Computed values

formula, space group, system, experiment, functional, remark, surface formation energy [J/m²]
monoclinic ZrO2(001), "P2_1/c, monoclinic", 8.0 Å thick film, "ZrO2 (monoclinic, P21/c): mean surface energy = 3.4 J/m² (surface enthalpy, anhydrous surface, averaged over facets, calorimetry on nanoparticles)", DFT (r2SCAN), "doubtful: the cells may differ in a second way, such as a distortion that only some of them made, so their differences needn't come from the stated change", 1.49
CdHgS2, R3m, "(11-20) surface, 4.1 Å film", -, DFT-PBEsol, -, 0.27
Ni2GeSi, P21/m, "(010) surface, 6.7 Å film", -, MACE-MPA-0 (machine-learned potential), -, 1.57
C11b NbSi2, I4/mmm, "(001) surface, 4.1 Å film", -, DFT (r2SCAN), doubtful: it includes the strain energy of another functional's geometry, 1.96
Al2NiTa(100), "I-4m2, tetragonal", 3.8 Å thick film, -, revPBE, doubtful: it includes the strain energy of another functional's geometry, 1.78
alpha-Bi(10-11), -, 11.3 Å thick film, Bi (phase not stated): mean surface energy = 0.501 J/m² (509 to 518 K), DFT (LDA), doubtful: it includes the strain energy of another functional's geometry, 0.51
MgPbSSe(11-20), "R3m, rhombohedral", 8.0 Å thick film, -, rSCAN, doubtful: it includes the strain energy of another functional's geometry, 0.38
rocksalt TiN(001), "Fm-3m, cubic", 10.6 Å thick film, -, PET-OMat-S (machine-learned potential), -, 1.13